Computed values

r2SCAN+SOC run on Ta5 W3 (P4/mmm), zirconium substitutional on tantalum (Zr_Ta) (site 3 of 3), 1 out of 20 finished: substitution energy = 0.80 eV
DFT (PBEsol) run on Cs2YbBrCl3 (Immm) finished: mean electronic relative permittivity = 2.733, long-wavelength refractive index (mean over directions) = 1.653
DFT (PBEsol) run on Hf1 O8 Zr3 (I-42m), tantalum substitutional on zirconium (Ta_Zr) (site 2 of 2), 1 out of 12 finished: substitution energy = 3.41 eV
vdW-DF3-opt2 run on Au1 H1 S1 (Aem2), atomically thin sheet, 1-layer-thick film finished: cleavage energy = 0.36 J/m²
DFT (PBEsol) run on (11-20)-oriented Cu2 Mg1 Pd1 Sc4 surface (R-3m), 9.3 Å thick layer finished: computed band gap = 0.00 eV
HSE06 hybrid DFT run on V5RhPt4 (P4/mmm), (110) surface, 5.7 Å film finished: work function = 4.67 eV
OFR2 run on Ba2 In1 O6 Os1 (Fm-3m), strontium substitutional on barium (Sr_Ba), 1 out of 8 (remark: not the ground state) finished: computed widest gap near the Fermi level = 0.413 eV, computed gap between filled and empty levels = 0.413 eV
r2SCAN meta-GGA run on N1 Sc2 Ti1 Zn1 (P4/mmm), neutral vacant scandium site (Va_Sc), 30-atom simulation cell finished: mean outward shift of the defect site's first shell of neighbours = 0.022 Å, largest shift of a host atom = 0.173 Å
r2SCAN+SOC run on Al2 Cu1 Hf1 (P4/mmm) finished: density of states within about 0.4 eV of the Fermi level = 0.348 states/eV per atom
HSE06 hybrid DFT run on (110)-oriented Ag1 In1 Sn1 surface (F-43m), 4.7 Å thick layer finished: computed band gap = 0.00 eV
SOGGA run on Ca2RhPt3 (R-3m), neutral Rh vacancy, 24-atom cell, from the pure elements (remark: doubtful: it includes the strain energy of another functional's geometry) finished: formation energy = 1.62 eV
r2SCAN+rVV10 run on Cl4 Mo1 O1 (I4) finished: volume = 22.8 Å³ per atom